First-principles data

Calculations on the (100) surface plane of Ba<sub>2</sub>Rh (P4<sub>2</sub>/mnm) (10.7 Å thick layer) with PBEsol yield a surface energy σ of 0.43 J/m^2. Calculations on ThOPo (P4/nmm) with rVV10 yield a directionally averaged hole effective mass (harmonic mean) of 0.291 m_e, a Voigt–Reuss–Hill shear modulus of 30.27 GPa, an E<sub>VRH</sub> of 74.05 GPa, an elastic constant C<sub>11</sub> of 149.5 GPa and an elastic constant C<sub>12</sub> of 34.41 GPa. With DD-r2SCANH, we obtain for a N-for-O substitution (NO) (site 2 of 3) in Pb<sub>3</sub>Hf<sub>2</sub>SnO<sub>9</sub> (P3m1) (substitution level 1/18) a calculated occupied-unoccupied gap of 1.604 eV, a net spin magnetisation per cell of 1 Bohr magnetons and a max. atomic spin moment m<sub>s</sub> of 0.717 Bohr magnetons. Calculations on a W-for-Ti substitution (WTi) (site 3 of 3) in MgTi<sub>5</sub>N<sub>6</sub> (C2/m) (substitution level 1/15) with r2SCAN yield a mean density of states in a window of roughly ±0.4 eV centred on E<sub>F</sub> of 0.302 states/eV per atom. With r2SCAN+SOC, we obtain for GeSiC (I-4m2) a mean density of states in a window of roughly ±0.4 eV centred on E<sub>F</sub> of 0.108 states/eV per atom. With optB86b-vdW, we obtain for SrPdSn<sub>3</sub> (I4mm) a mean density of states in a window of roughly ±0.4 eV centred on E<sub>F</sub> of 0.335 states/eV per atom. Calculations on an Ir-for-Pt substitution (IrPt) (4-fold site) in Pd<sub>3</sub>Pt<sub>2</sub>NiGe<sub>3</sub> (Pm) (substitution level 1/8) with r2SCAN+SOC yield a mean density of states in a window of roughly ±0.4 eV centred on E<sub>F</sub> of 0.296 states/eV per atom. Calculations on the (110) surface of Pd2ZnIn (Fm-3m) (8.9 Å film) with r2SCAN+D3(BJ) yield a work function Φ of 4.69 eV.